First-principles data

When diffusion of the interstitial N along the Σ5 (310)[001] symmetric tilt grain boundary in L12 Al3Sc is calculated with DFT (PBEsol) (remark: not checked against measurements), the migration barrier (along [001]) is 0.98 eV, the migration barrier (along [1-30]) is 1.78 eV, the migration barrier in the easiest direction minus the bulk's is -0.12 eV and the migration barrier in the easiest direction minus the bulk's, plus the segregation energy is -1.13 eV.
We ran optB86b-vdW on r²SCAN geometries on W diffusing by the vacancy mechanism in Mo₂N in No. 141 (substitutional on the Mo site, paired with V_Mo) (remark: not checked against measurements; the host's order may not be its lowest; the perfect host can distort, which makes this less sure; a lower path may be missing; activation energies built on it missed their lab check) and found that its migration barrier (along [100]) is 2.58 eV and its top of the highest hop in which the guest moves (above the lowest guest-vacancy pair) is 2.07 eV.
We ran optB86b-vdW on r²SCAN geometries on Ag migration by the interstitial mechanism in TaSi2 in P6222 (remark: not checked against measurements) and found that its migration barrier (in all three dimensions) is 0.79 eV and its solution energy at the highest saddle (against bulk Ag) is 6.09 eV.
We ran r2SCAN meta-GGA on the Au adatom on Au-terminated fluorite AuAl2(100) (most stable bulk-truncated termination) (remark: this method missed its lab check on pure metals' adatoms; its lowest form is Al vacancy plus Al adatom plus Au adatom; this ideal face wouldn't be stable in equilibrium) and found that its migration barrier is 1.18 eV and its migration barrier counted from the lowest metastable state on its path is 1.04 eV.